Calculated properties

tetragonal CuZnS2 in No. 122, slab: large | RPBE | adsorption energy of COOH by RPBE: -0.56 eV
orthorhombic CoSbTe2 (011) surface in No. 71, slab: large | RPBE | adsorption energy of COOH by RPBE: 0.23 eV | adsorption energy of HCOO by RPBE: -0.13 eV | adsorption energy of COOH less that of HCOO by RPBE: 0.37 eV
rhombohedral GeAs (0001) surface in No. 160, slab: large | RPBE | adsorption energy of COOH by RPBE: 0.11 eV | adsorption energy of HCOO by RPBE: -0.03 eV | adsorption energy of COOH less that of HCOO by RPBE: 0.14 eV
tetragonal Fe12GeSi8Te3 (001) surface in No. 99 | RPBE | adsorption energy of COOH by RPBE: -0.22 eV | adsorption energy of HCOO by RPBE: -0.61 eV | adsorption energy of COOH less that of HCOO by RPBE: 0.39 eV
tetragonal Co2Au4Al2Si (001) surface in No. 139, slab: large | RPBE | adsorption energy of COOH by RPBE: 0.20 eV | adsorption energy of HCOO by RPBE: 0.09 eV | adsorption energy of COOH less that of HCOO by RPBE: 0.11 eV
orthorhombic Ni34Zn12N11 (001) surface in No. 38 | RPBE | adsorption energy of COOH by RPBE: -0.42 eV | adsorption energy of HCOO by RPBE: -0.13 eV | adsorption energy of COOH less that of HCOO by RPBE: -0.29 eV
tetragonal Re2Au7Al2Si2 (001) surface in No. 139, slab: large | RPBE | adsorption energy of COOH by RPBE: -0.13 eV | adsorption energy of HCOO by RPBE: -0.30 eV | adsorption energy of COOH less that of HCOO by RPBE: 0.17 eV
orthorhombic Ni26Zn8N9 (001) surface in No. 38 | RPBE | adsorption energy of COOH by RPBE: -0.34 eV | adsorption energy of HCOO by RPBE: -0.13 eV | adsorption energy of COOH less that of HCOO by RPBE: -0.21 eV